Calculated properties

When ScNbSe<sub>4</sub> (#187) (+2.4% biaxial strain in the (0001) plane) is calculated with PBE+D3(BJ), the D(E) averaged from about 0.2 eV below to about 0.2 eV above E<sub>F</sub> is 1.173 states/eV per atom and the average of the two in-plane principal stresses (tension taken as positive) is 2.060 GPa.
When In<sub>3</sub>AlAs<sub>4</sub> (#160) (-1.6% biaxial strain in the (0001) plane) is calculated with DFT-PBEsol, the mean atomic volume is 26.2 Å3/atom.
We ran PBE+rVV10L on SnV<sub>3</sub>Ge<sub>4</sub> (#215) and found that its D(E) averaged from about 0.2 eV below to about 0.2 eV above E<sub>F</sub> is 1.042 states/eV per atom, its electron spin polarization in an energy window around E<sub>F</sub> is 88.96 % and its maximum atom-resolved spin moment is 1.014 μ_B.
When TaSiC<sub>2</sub> (#160) (-2.4% uniaxial strain along [1-100]) is calculated with rVV10, the calculated bandgap energy is 0.00 eV.
When TiNiSi (#189) is calculated with DFT-PBE, the D(E) averaged from about 0.2 eV below to about 0.2 eV above E<sub>F</sub> is 0.629 states/eV per atom.
We ran DFT (LDA) on rock-salt ZrN and found that its D(E) averaged from about 0.4 eV below to about 0.4 eV above E<sub>F</sub> is 0.315 states/eV per atom.
When Sr<sub>3</sub>In<sub>3</sub>Si<sub>2</sub>TaO<sub>14</sub> (#150) is calculated with DFT-PBE, the hole effective mass (harmonic mean over directions) is 3.485 m_0.
We ran DFT-PBE on ZrTa<sub>2</sub>N<sub>3</sub> (#12) (at 2.5 GPa) and found that its longest Zr–neighbour distance in the first coordination sphere is 2.278 angstrom and its (V − V<sub>0</sub>)/V<sub>0</sub> is -0.822 %.
When MoWS<sub>3</sub>Se (#6) is calculated with DFT (LDA), the calculated bandgap energy is 0.85 eV.
We ran DFT-PBEsol on CoNi2Cu2 (R3m) (-1.5% biaxial strain in the (0001) plane) and found that its D(E) averaged from about 0.2 eV below to about 0.2 eV above E<sub>F</sub> is 0.928 states/eV per atom, its electron spin polarization in an energy window around E<sub>F</sub> is -51.52 %, its maximum atom-resolved spin moment is 1.556 μ_B, its strain energy is 6.801 meV/atom and its average of the two in-plane principal stresses (tension taken as positive) is -7.000 GPa.
We ran r2SCAN+rVV10 on a sheet of MgI2 and found that its CBM depth below vacuum is 2.42 eV.
We ran B3LYP on GeSi<sub>3</sub>O<sub>8</sub> (#5) (-3% uniaxial strain along [001]) and found that its calculated bandgap energy is 6.94 eV.